Calculated properties

Co$_2$O$_4$PdPt in C2/m, biaxially strained by -2% in the (010) plane
functional: LDA
d$_{max}$ from Co to its first coordination shell: 1.862 Å
out-of-plane strain ε$_⊥$ for the (010) orientation: 1.923 %

BeTe$_2$Zn in P3m1
functional: MACE-MPA-0 (machine-learned potential)
arithmetic mean of the Voigt and Reuss shear moduli: 26.42 GPa
modulus of elasticity (Hill average): 68.24 GPa
c$_{11}$: 92.10 GPa
c$_{12}$: 42.03 GPa
c$_{13}$: 26.78 GPa
c$_{33}$: 115.5 GPa